According to r²SCAN, an O atom (bonded to 1 In and 3 Zn; 2.78 Å from the defect) at interstitial H (charge -1; as a hydroxyl; nearest metals Zn at 2.5 Å, Zn at 2.5 Å, Zn at 2.6 Å, Zn at 2.7 Å and In at 2.9 Å) in amorphous In-Zn oxide (In:Zn = 1:5) (remark: such values missed their lab check; a learned potential made the glass; it may ionize in a larger cell; metals trap two of the electrons, and in HSE06 such forms are almost never as stable as charge +1; includes a lasting rearrangement of the glass) has a ¹⁷O quadrupole coupling constant (C_Q) of 1.70 MHz and an EFG asymmetry parameter η of 0.24.
According to harmonic transition-state theory on optB88-vdW//rev-vdW-DF2, CH3OH* → CH3O* + H* on Ru(0001) with 3.1 Me-amd per nm² (1.59 nm² cell, Me-amd: N,N'-dimethylacetamidinate) (remark: the same calculation in rev-vdW-DF2 missed its lab check on clean surfaces' barriers) has a log10(k_f/s⁻¹) at 200 °C of 4.6, a log10(k_f/s⁻¹) at 300 °C of 5.7, a log10(k_f/s⁻¹) at 400 °C of 6.4, a common logarithm of the rate constant of the back reaction in s⁻¹ per site, at 300 °C and unit coverages of 4.4 and a log10 of the reactive sticking probability at 300 °C, assuming no blocking by the layer of -6.6.
According to PBEsol on r2SCAN geometries, Co migration by the vacancy mechanism in OsAl (Pm-3m) (on Al's site, paired with a vacancy of Al, rich limits set by the pure elements or spontaneous vacancies, ignoring other compounds) (remark: the same calculation in r2SCAN missed its lab check; an upper bound; diffusion in real samples may be far faster) has an activation energy of diffusion with equilibrium vacancies, Os-rich of 6.04 eV and an activation energy of diffusion with equilibrium vacancies, Al-rich of 6.75 eV.
According to r2SCAN+rVV10, a C atom (bonded to 2 H and C, and to Cu of the surface; one of 2 alike) of intact adsorbed C2H4 on bare Cu(100) (coverage 0.99 per nm²) has a bonded C–H distance of 1.09 Å, a bond distance R(C–C) of 1.37 Å, a length of the C-Cu bond to the substrate of 2.18 Å and a z − z(top heavy atom of the adsorbate-free surface) of 2.3 Å.